Formula; Symmetry; Case; Theory; Remark; Result; experiment
Sc-Co-Al compound ScCo4Al8; Immm, #71; Hg atom occupying an Al lattice site (next to 5 Al, 4 Co and 1 Sc), 1 out of 16; DFT (PBEsol); doubtful: it relaxed to a cell whose proportions differ from the given one's by over 8%; N(E) within ~0.4 eV of EF 0.701 states/eV per atom; -
Hf4C2SbAs; P-6m2, #187; Ti atom occupying a Hf lattice site (site 1 of 2), 1 out of 16; HSE06 hybrid DFT; -; substitution energy 0.34 eV; -
Ru-Ir-Ni-Al compound Ru4IrNiAl4; P4mm, #99; -; MS-PBEl; doubtful: it includes the strain energy of another functional's geometry; formation energy per atom -0.52 eV atom⁻¹; -
Sr2Zn3O5 (strontium zinc oxide); Immm, #71; (010) slab, d_slab = 8.4 Å; PBEsol+U; doubtful: it includes the strain energy of another functional's geometry; specific surface energy 0.80 J m-2; -
Cd2ZnS2Te(11-20); P3m1, #156; d_slab = 10.4 Å; r2SCAN meta-GGA; -; "mean nearest-neighbour distance 2.473 Å; separation of the film's two opposite outermost atomic planes 9.607 Å; shortest interatomic distance 2.303 Å"; -
Be6Mn8Si6O24SeS; P23, #195; -; PET-OMat-S (machine-learned potential); not the ground state; "transverse elastic wave velocity in the polycrystal 3.617 km/s; Debye temperature from elastic constants 513.9 K"; -
disodium peroxide (NaO); Immm, #71; -; HSE06 hybrid DFT; -; "a-axis length 3.577 Å; b lattice parameter 4.846 Å; c 6.037 Å; mass density 2.474 g/cm³; mean nearest-neighbour distance 1.919 Å; shortest interatomic distance 1.494 Å"; NaO (hexagonal, P-62m): density 2.6 g/cm³
Cu3NbS2Te2; Cmm2, #35; Cl atom occupying a Te lattice site, 1 out of 8; r2SCAN+D3(BJ); -; substitution energy 0.22 eV; -